First-principles data

[PBE0@PBE] WMoSeTe3 (space group Pm): calculated band gap Eg = 1.85 eV
[LDA] Al4PAs3(010) (space group Cm, no. 8), film thickness 9.9 Å: calculated band gap Eg = 1.61 eV
[r2SCAN+D3(BJ)] ZrTiSe3Te (space group Pm), sheet, 5 layers: calculated band gap Eg = 0.00 eV
[r2SCAN+rVV10] Ga2S2Te(100) (space group I41md, no. 109), film thickness 7.2 Å: calculated band gap Eg = 2.27 eV